First-principles data

compound & case & theory & remark & harmonic wavenumber of the band's lowest mode [cm-1] & harmonic wavenumber of the band's highest mode [cm-1] & harmonic wavenumber (as seen by a field normal to the surface) [cm-1] & harmonic wavenumber (as seen by a field parallel to the surface) [cm-1] \\
\hline
α-cristobalite SiO$_{2}$(101) surface with 4.9 single silanol groups per nm² & band of the C-H stretch of CH bonded to two C and O (3 modes per cell) at the reacting site after the step O-H* + Hf(OiPr)4 → O-Hf(OiPr)3* + iPrOH, 1.6 nm² surface cell & r²SCAN+rVV10 & such values missed their lab check in r2SCAN+rVV10; the product may have lower forms & 2960 & 2984 & 2975 & 2970 \\